Computed values

1. Ti-Ni compound Ti$_{3}$Ni (Pm$\bar{3}$n, no. 223): r²SCAN net moment 0.00 μB per atom
2. Fe-Ni-Pt compound FeNi$_{6}$Pt$_{2}$ (C2/m, no. 12): r²SCAN volume 11.9 Å³ per atom
3. calcium gold silicide (CaAuSi$_{2}$) (P2$_{1}$/m, no. 11): r²SCAN elastic constant (C44) 45.0 GPa, elastic constant (C55) 42.0 GPa, elastic constant (C66) 46.4 GPa, elastic constant (C15) -9.4 GPa, elastic constant (C25) 8.8 GPa, elastic constant (C35) -11.0 GPa
4. yttrium palladium telluride (Y$_{5}$Pd$_{2}$Te) (I4/mcm, no. 140): r²SCAN states at the Fermi level per eV per atom of its element (Y 4d) 0.92, states at the Fermi level per eV per atom of its element (Pd 4d) 0.15, states at the Fermi level per eV per atom of its element (Te 5s) 0.031, states at the Fermi level per eV per atom of its element (Te 5p) 0.11
5. Ir-Pd-Al compound IrPd$_{2}$Al$_{4}$ (Cmmm, no. 65): r²SCAN width of hyperbolic range 0.00 eV, mean interband ε2 from 800 to 2500 nm 27
6. SrSc$_{2}$Se$_{4}$O$_{12}$ (P$\bar{1}$, no. 2): r²SCAN distance to the next valence band 0.23 eV
7. C$_{18}$H$_{20}$N$_{4}$O$_{8}$ (P$\bar{1}$, no. 2): r2SCAN+rVV10 electrons per atom (filled shells, N 2p) 3.0, band centre from the valence band top (filled shells, N 2p) -6.19 eV
8. Ca3PtSn3Bi2 (P-62m): r2SCAN+rVV10 reflectance (450 nm) 55 %, reflectance (550 nm) 52 %, reflectance (633 nm) 47 %, reflectance (650 nm) 46 %
9. Cs$_{2}$SF$_{6}$ (P$\bar{3}$m1, no. 164): r2SCAN + SOC valence spin splitting 0.00 meV, valence spin splitting coefficient α 0.00 eV Å, conduction spin splitting 0.00 meV, conduction spin splitting coefficient α 0.00 eV Å
10. FeBi$_{2}$SbO$_{8}$ (Cmmm, no. 65): r2SCAN+U field gradient Vzz (Bi) 6.06 ×10²¹ V/m², field gradient's asymmetry (Bi) 0.93, quadrupole coupling size (Bi) 61.8 MHz, highest NQR line (Bi) 9.54 MHz, field gradient Vzz (Fe) 9.20 ×10²¹ V/m², field gradient's asymmetry (Fe) 0.85
11. Mg3Pd2Au (P4/mmm): r²SCAN shear modulus 27.4 GPa, Young's modulus 75.3 GPa, Poisson ratio 0.37, density 8.19 g/cm³, hydrostatic bulk modulus 100 GPa, universal anisotropy index 7.2
12. Ni3Pt (C2/m): r²SCAN elastic constant (C44) 127 GPa, elastic constant (C55) 101 GPa, elastic constant (C66) 83.9 GPa, elastic constant (C15) 5.8 GPa, elastic constant (C25) 24.6 GPa, elastic constant (C35) -46.2 GPa
13. Pu$_{3}$Cl$_{3}$F$_{5}$ (P$\bar{6}$2m, no. 189): r2SCAN+U energy of formation -3.40 eV per atom
14. Ba-Rh-Pd compound Ba$_{8}$Rh$_{2}$Pd (C2/m, no. 12): r²SCAN field gradient Vzz (Rh) 4.32 ×10²¹ V/m², field gradient's asymmetry (Rh) 0.39, field gradient Vzz (Pd) 2.57 ×10²¹ V/m², field gradient's asymmetry (Pd) 0.98, quadrupole coupling size (Pd) 41.0 MHz, highest NQR line (Pd) 10.9 MHz
15. C$_{5}$H$_{4}$ClNO$_{2}$ (P2$_{1}$/c, no. 14): r2SCAN+rVV10 electrons per atom (filled shells, N 2p) 3.4, band centre from the valence band top (filled shells, N 2p) -6.91 eV, electrons per atom (filled shells, Cl 3p) 5.0, band centre from the valence band top (filled shells, Cl 3p) -4.31 eV
16. francium magnesium fluoride (Fr$_{2}$Mg$_{3}$F$_{8}$) (C2/m, no. 12): r2SCAN shifted to the HSE06 gap + SOC refractive index at 589 nm (nearly perpendicular to the bc plane) 1.46, refractive index at 589 nm (at 4° from c) 1.48, refractive index at 589 nm (along b) 1.48
17. CrInSbF$_{6}$ (P1, no. 1): r2SCAN+U+rVV10 Curie Weiss temperature 1.4 K
18. Ni-Cu-Au compound NiCu$_{5}$Au$_{4}$ (P4/mmm, no. 123): r²SCAN electrons per atom (filled shells, Ni 3d) 8.9, band centre from the Fermi level (filled shells, Ni 3d) -1.32 eV, electrons per atom (filled shells, Cu 3d) 9.8, band centre from the Fermi level (filled shells, Cu 3d) -2.59 eV, electrons per atom (filled shells, Au 5d) 9.7, band centre from the Fermi level (filled shells, Au 5d) -4.93 eV
19. trigonal ordered Rb0.5K1.5CdH4 (P-3m1): r²SCAN volume 20.9 Å³ per atom
20. AcRbSiSe$_{4}$ (P2$_{1}$/m, no. 11): r2SCAN+rVV10 nearest neighbours (Si–Se) 2.24 Å, nearest neighbours (Ac–Se) 3.11 Å, nearest neighbours (Rb–Se) 3.52 Å
21. Cr-Mn-Co compound CrMn$_{2}$Co$_{3}$ (Cmmm, no. 65): r²SCAN net moment 1.85 μB per atom
22. monoclinic potassium mercury platinum chloride (K2Hg2PtCl8) (C2/m): r2SCAN+rVV10 field gradient Vzz (K) -0.90 ×10²¹ V/m², field gradient's asymmetry (K) 0.24, quadrupole coupling size (K) 1.32 MHz, highest NQR line (K) 0.664 MHz
23. silver zinc fluoride (Ag$_{4}$Zn$_{6}$F$_{19}$) (C2, no. 5): r²SCAN log moment slope with log volume -0.01, hydrostatic bulk modulus 67.2 GPa
24. C$_{12}$H$_{10}$Br$_{2}$CdN$_{4}$S$_{2}$ (C2/c, no. 15): r2SCAN+rVV10 mean Bader basin volume (Cd) 17.1 Å³, mean Bader basin volume (C) 10.3 Å³, mean Bader basin volume (N) 16.9 Å³, mean Bader basin volume (H) 4.6 Å³, mean Bader basin volume (S) 26.9 Å³, mean Bader basin volume (Br) 35.4 Å³
25. iron molybdenum telluride (FeMo$_{2}$Te$_{4}$) (P1, no. 1): r2SCAN+rVV10 log moment slope with log volume 0.60, hydrostatic bulk modulus 41.0 GPa
26. Ge2AsS2 (C2/m): r2SCAN+rVV10 plasma frequency 2.45 eV, rms Fermi velocity 5.50 ×10⁵ m/s, resistivity times mean free path 45.6 ×10⁻¹⁶ Ω m², lowest plasma frequency 0.45 eV, highest plasma frequency 3.35 eV, resistivity times mean free path along best axis 24.8 ×10⁻¹⁶ Ω m²
27. BiLa$_{4}$SeS$_{2}$ (P2/m, no. 10): r2SCAN+rVV10 volume 28.6 Å³ per atom
28. Sc$_{4}$AsSe$_{3}$ (I4/mmm, no. 139): r²SCAN volume 20.4 Å³ per atom
29. niobium nickel telluride (NbNi$_{2}$Te$_{3}$) (P2$_{1}$/m, no. 11): r2SCAN+rVV10 nearest neighbours (Ni–Ni) 2.51 Å, nearest neighbours (Ni–Te) 2.51 Å, nearest neighbours (Ni–Nb) 2.63 Å
30. cesium barium zinc bromide (CsBaZnBr$_{5}$) (C2/c, no. 15): HSE calculated band gap 5.11 eV
31. W-Ir-Pt compound WIrPt (Imm2, no. 44): r²SCAN elastic constant (C44) 232 GPa, elastic constant (C55) 114 GPa, elastic constant (C66) 219 GPa
32. orthorhombic potassium thorium fluoride (K5ThF9) (Cmc2_1): r²SCAN mean Bader charge (K) 0.89 e, mean Bader charge (Th) 2.99 e, mean Bader charge (F) -0.83 e